Computed values

At the LAK on r2SCAN geometries level, a Ga atom (bonded to 4 O; 3.22 Å from the defect) at an O vacancy (charge 0; the missing O was bonded to 2 In and 1 Zn; nearest metals In at 1.6 Å, In at 1.7 Å, Zn at 2.2 Å, Ga at 3.2 Å and Zn at 3.3 Å) in amorphous InGaZnO4 of low density (5.24 g/cm³) (remark: such values missed their lab check; a learned potential made the glass) shows a C_Q (e²qQ/h) of ⁷¹Ga of 26.1 MHz.

At the RPBE//rev-vdW-DF2 level, SiF2I on a C54 TiSi2(131) surface terminated by both Si and Ti atoms (indexed with a < b < c) (remark: the same calculation in rev-vdW-DF2 missed its lab check) shows a formation energy w.r.t. HF(g) + SiH4(g) + HI(g) + H2(g) of -3.98 eV.

According to DFT (r2SCAN), tungsten incorporated on the gallium sublattice (WGa) in beta-Ga2O3 (most stable geometry for each charge state) (remark: not checked against measurements) has a relaxation volume at charge +3, Fermi level at the top of the valence band of 6.2 Å³, a relaxation volume of the defect with charge +3, electron chemical potential at the CBM of 27.9 Å³, a strain derivative of the defect formation energy, dE_f/dε, for biaxial tension in the (001) plane, q = +3, E_F at the VBM of -64 meV/% and a strain sensitivity of the charged-state formation energy at the VBM, q = +3, uniaxial tensile stress along [100], signed per unit tensile strain of 35 meV/%.

According to DFT (r2SCAN), (Mg, Ta) co-doped layered hexagonal AlN with 16.7% Mg and 8.33% Ta on the cation sites, layers held flat (no applied stress, one SQS realization with cell contents Al36Mg8Ta4N48) (remark: not checked against measurements) has a cell parameter a of 3.373 Å and a cell parameter c of 4.191 Å.